- ferroelectric orthorhombic HfO₂, Ta-Mg pair (TaHf–MgHf), charge -2, spin 1/2, about C1 symmetry, nucleus: Ta with 7 O at 1.94 to 2.40 Å, part of the defect and with the most spin: HSE06 (remark: transition-metal guests' couplings missed their lab check; the electron may be partly the host's own; the orbital term is left out, and may be large; the isotropic part lacks core polarization; in a test radical the isotropic part was over 25% off the all-electron value) A_dip(¹⁸¹Ta) (A∥ = A_iso + 2A_dip) -72.0 MHz